Computed values

Crystal & Space group & Case & Method & Calculated band gap [eV] \\
\hline
Hf$_5$ZrSe$_8$ & P1, no. 1 & -0.5% uniaxial strain along [001] & DFT-r2SCAN & 0.00 \\